- Nb(110) with 0.8 F per nm² on its terrace, etch step *NbF4 + *F → NbF5(g) (the Nb is an adatom, and takes F from the terrace), 1.23 nm² cell: rev-vdW-DF2//r²SCAN+rVV10 (remark: not checked against measurements; other bonds change too) reaction energy (to the separated products) 3.38 eV, reaction energy (to the adsorbed products, before desorption) 0.20 eV, desorption energy of the gaseous product 3.18 eV
- amorphous oxide with a metal composition of In:Ga:Zn = 4:1:1, In atom (bonded to 5 O; 3.87 Å from the defect) (the higher in coupling of 2 such) at an O vacancy (charge 0; the missing O was bonded to 1 In and 2 Ga; nearest metals Ga at 1.4 Å, In at 1.9 Å, Ga at 2.0 Å, In at 3.5 Å and In at 3.6 Å): r²SCAN (remark: such values missed their lab check, which had only other elements; a learned potential made the glass; the sign means little, as η is near 1) quadrupole coupling C_Q of ¹¹⁵In 389 MHz, field-gradient asymmetry η 0.96
- gaseous OsO2Cl2, name: dichlorodioxoosmium: ωB97M-V//ωB97X-D3(BJ) ground-state spin multiplicity 1
- beta-Ga$_2$O$_3$ (#12), vacancy–indium complex (V$_\text{O}$–In$_\text{Ga}$), charge 0, on the O site with 3 Ga at 1.84 to 1.94 Å and the Ga site with 4 O at 1.84 to 1.87 Å, atom: Ga with 3 O at 1.86 to 1.91 Å and 1 In at 2.56 Å, 1.7 Å from the defect: r²SCAN ΔSCF (remark: such values missed their lab check, which had only other elements) core-level Ga 2p binding-energy shift (relative to the same site in the perfect crystal) -0.35 eV, core-level Ga 2p binding-energy shift (relative to the mean over Ga's sites in the perfect crystal) -0.31 eV, initial-state part of the Ga 2p shift (relative to the same site in the perfect crystal) 0.18 eV, final-state (screening) part of the Ga 2p shift (relative to the same site in the perfect crystal) -0.53 eV
- reduced-density amorphous InGaZnO$_4$ (ρ = 5.53 g cm⁻³), O atom (bonded to 3 In at 2.04 to 2.13 Å), undefected host, quenched structure no. 7: HSE06 on r²SCAN geometries (remark: such values missed their lab check; a learned potential made the glass) quadrupole coupling C_Q of ¹⁷O 5.31 MHz
- *CH$_3$C(CH$_2$)OH → *CH$_3$C(CH)OH + *H on the Ni/Si-terminated NiSi(111) facet: harmonic transition-state theory on rev-vdW-DF2 (remark: this method missed its lab check on barriers) log10 of the forward rate constant in s⁻¹ (200 °C) 0.8, log10 of the forward rate constant in s⁻¹ (300 °C) 3.3, log10 of the forward rate constant in s⁻¹ (400 °C) 5.0, log10 of the backward rate constant in s⁻¹ (300 °C, per site at unit coverages) 2.2, log10 of the reaction probability per collision from the gas (300 °C) -0.5
- the gas-phase reaction InBr3(NCMe) → InBr3 + MeCN, NCMe: acetonitrile: PBE0-D3(BJ) (remark: this method missed its lab check) bond dissociation enthalpy at 298 K 76.4 kJ/mol, reaction entropy at 298 K and 1 bar 131 J/(mol K)
- gas-phase reaction ZrMe(NMe2)3 → ZrMe(NMe2)2 + NMe2: a collision-limit estimate on CCSD(T)//PBE0-D3(BJ) (remark: not checked against measurements) log10 of an upper bound on the high-pressure rate constant in s⁻¹ (200 °C) -22.2, log10 of an upper bound on the high-pressure rate constant in s⁻¹ (300 °C) -14.8, log10 of an upper bound on the high-pressure rate constant in s⁻¹ (400 °C) -9.6
- CaAg2 (Imma), r2SCAN structure, axes a < b < c: GGA-PBEsol mean Fermi velocity 8.18 ×10⁵ m/s
- ZrAu$_3$ (#59), with b the longer of the a and b axes: r²SCAN (remark: not checked against measurements) product ρλ of resistivity and mean free path (constant mean free path, along a) 17.1 ×10⁻¹⁶ Ω m², product ρλ of resistivity and mean free path (constant mean free path, along b) 9.34 ×10⁻¹⁶ Ω m², product ρλ of resistivity and mean free path (constant mean free path, along c) 20.0 ×10⁻¹⁶ Ω m², product ρλ of resistivity and mean free path (constant mean free path, averaged over directions) 13.9 ×10⁻¹⁶ Ω m²
- a single Ir adatom on hydroxylated monoclinic HfO2(-111), with 2.3 terminal OH and 2.3 bridging OH per nm², including any reaction with the surface: GGA-PBEsol (remark: the same calculation in r2SCAN+rVV10 missed its lab check; it reacts with the surface, and a lower structure may well be missing) binding energy against the free atom (positive if bound) 4.18 eV
- cation–anion codoped Pca2₁ Hf$_{0.5}$Zr$_{0.5}$O$_2$ (Gd on 3.12% of cation sites, F on 1.56% of anion sites), mechanically free, single Zr$_{16}$Hf$_{15}$GdO$_{63}$F SQS, monodomain, long axis as 1, polarization as 3, sign of P taken from the fluorite reference: r²SCAN+rVV10 (remark: not checked against measurements) elastic constant C44 91 GPa, elastic constant C55 91 GPa, elastic constant C66 129 GPa
- surface-bound atomic chlorine on ruthenium (0001), lowest-energy site at a coverage of 1.7 Cl/nm²: rev-vdW-DF2 height of Cl above the clean surface's top atoms 1.94 Å, distance from Cl to the nearest Ru 2.49 Å, Bader charge of Cl -0.44 e
- amorphous oxide with a metal composition of In:Ga:Zn = 1:1:2, O atom (bonded to 2 In and 2 Zn; 3.39 Å from the defect) at interstitial H (charge +1; as a hydroxyl; nearest metals Zn at 2.5 Å, Zn at 2.6 Å, Zn at 2.6 Å, Zn at 2.9 Å and Zn at 3.0 Å): HSE06 on r²SCAN geometries (remark: such values missed their lab check; a learned potential made the glass; includes a lasting rearrangement of the glass) quadrupole coupling C_Q of ¹⁷O -1.57 MHz
- SiHI$_2$ + CH$_4$ abstraction channel of the gas-phase SiH$_2$I$_2$ + CH$_3$ reaction: PBE0-D3(BJ)//ωB97X-D3(BJ) (remark: the same calculation in ωB97M-V missed its lab check on activation energies) activation enthalpy at 298 K (from separated reactants, doublet path) 2.4 kJ/mol
- m-phase HfO$_2$(010) film between TiN(001) contacts, O atom (bonded to 3 Hf at 2.08 to 2.23 Å; 2.3 Å from the defect's centre; 3.6 Å into the monoclinic HfO2(010) from the electrode's outer plane) at H on O's site (1.8 Å into the monoclinic HfO2(010) from the electrode's outer plane) in a stack: r²SCAN ΔSCF (remark: atoms' shifts narrowly missed their lab check; one small model of the interface; the stack has a lower, rebuilt form; the shift's zero is unsure by a few tenths of an eV) core-level O 1s binding-energy shift (relative to the mean line 3 to 5.5 Å from the metal in the monoclinic HfO2(010) without the defect) -0.20 eV